First-principles data

Formula & Symmetry & Case & Functional & Remark & Surface energy [J/m²] \\
\hline
Ti$_{8}$N$_{3}$O$_{2}$ (110) surface & No. 12 & 5.0 Å film & DFT (LDA) & doubtful: it includes the strain energy of another functional's geometry & 2.58 \\
Mg$_{5}$Pd$_{4}$Ni (110) surface & No. 123 & 8.5 Å film & DFT-PBEsol & - & 1.33 \\
Sr$_{2}$YSbO$_{6}$ (11$\bar{2}$0) surface & No. 148 & 5.9 Å film & vdW-DF2 & doubtful: it includes the strain energy of another functional's geometry & 1.17 \\
Sc$_{4}$AsTe$_{3}$ (100) surface & No. 139 & 8.5 Å film & r2SCAN+SOC & doubtful: it includes the strain energy of another functional's geometry & 0.43 \\
Ru2Ni & Cmcm & (001) surface, 10.5 Å film & DFT-PBEsol & - & 2.71 \\
PdTe & R3m & (11-20) surface, 5.5 Å film & hybrid DFT (HSE06) & doubtful: it includes the strain energy of another functional's geometry & 0.38 \\
GeTe (110) surface & No. 83 & 13.8 Å film & DFT-PBEsol & - & 0.23 \\
Mg$_{3}$TiNi$_{4}$ (110) surface & No. 123 & 8.4 Å film & PET-OMat-S (machine-learned potential) & - & 1.35 \\
Cu$_{2}$NiAsS$_{4}$ (100) surface & No. 121 & 13.0 Å film & DFT (r2SCAN) & - & 0.56 \\
Ba$_{8}$ZnGa$_{2}$ (110) surface & No. 12 & 11.0 Å film & PET-OMat-S (machine-learned potential) & - & 0.28 \\
Fe2CoAl & F-43m & (110) surface, 8.0 Å film & DFT (r2SCAN) & - & 2.21 \\
Ba$_{5}$Mg (110) surface & No. 123 & 6.1 Å film & hybrid DFT (HSE06) & doubtful: it includes the strain energy of another functional's geometry & 0.29 \\
TlCuF3 & I4/mcm & (100) surface, 8.9 Å film & r2SCAN+rVV10+SOC & doubtful: it includes the strain energy of another functional's geometry & 0.50 \\
Ga$_{8}$Al$_{3}$ (100) surface & No. 12 & 8.5 Å film & DFT (LDA) & doubtful: it includes the strain energy of another functional's geometry & 0.71 \\
BaAgF$_{5}$ (001) surface & No. 2 & 7.6 Å film & DFT-PBEsol & - & 0.16 \\
TaVW4 & P4/mmm & (110) surface, 6.7 Å film & HSE12+SOC & doubtful: it includes the strain energy of another functional's geometry & 3.70 \\
KFeCl$_{4}$ (001) surface & No. 14 & 4.9 Å film & DFT (LDA) & doubtful: it includes the strain energy of another functional's geometry & 0.11 \\
TiNi$_{2}$Cu (110) surface & No. 123 & 4.3 Å film & DFT-PBEsol & - & 1.89 \\
SrBiF$_{5}$ (110) surface & No. 15 & 8.4 Å film & DFT (r2SCAN) & - & 0.42 \\
Fe$_{3}$Pt (100) surface & No. 139 & 7.3 Å film & hybrid DFT (HSE06) & doubtful: it includes the strain energy of another functional's geometry & 1.89 \\
Ti2RhN & R-3m & (11-20) surface, 7.3 Å film & MACE-MPA-0 (machine-learned potential) & - & 2.23 \\
barite-type KBF$_{4}$ (100) surface & - & 13.0 Å film & DFT (r2SCAN) & - & 0.27 \\
Y2CoSi2 & C2/m & (010) surface, 6.1 Å film & DFT-PBEsol & - & 1.88 \\
ScGaAl$_{2}$O$_{6}$ (10$\bar{1}$0) surface & No. 164 & 5.4 Å film & MACE-MPA-0 (machine-learned potential) & - & 0.90 \\